We ran DFT (PBEsol) on hexagonal ordered CaZnSi₀.₅Ge₀.₅ in P6̄m2, No. 187 (remark: without LO-TO splitting) and found that its top optical phonon is 313 cm-1.
When orthorhombic CaMg₂S₃ (010) in Immm, No. 71 (13.5 Å thick film) is calculated with DFT (LDA), the ionization energy is 5.42 eV.